monoclinic C₁₇H₁₈O₅ (space group #5) / r2SCAN meta-GGA / r2SCAN band gap without spin-orbit coupling: 2.96 eV
Ca6NbO8 (space group Fm-3m) / r2SCAN meta-GGA / electron band mass: 1.20 m0
rhombohedral EuSn₂P₂ (space group #166) / r²SCAN+rVV10 / Eu 5d PDOS at E_F (states/eV/Eu atom): 0.14 / Eu 4f PDOS at E_F (states/eV/Eu atom): 0.11 / Sn 5s PDOS at E_F (states/eV/Sn atom): 0.024 / Sn 5p PDOS at E_F (states/eV/Sn atom): 0.028 / P 3p PDOS at E_F (states/eV/P atom): 0.065
tetragonal Ta₂PtAl (space group #99) / r2SCAN meta-GGA / Re ε_r at 633 nm wavelength: 2.8 / imaginary dielectric function ε_2(633 nm): 33